DFT results

compound, symmetry, case, functional, result
Ba3Au3Zn, C2/m, "neutral V_Zn, Zn-rich regime", r2SCAN, formation energy E_f 0.3 eV
SmCuZnAs2, P3m1, -, r2SCAN, V/N 20 Å3/atom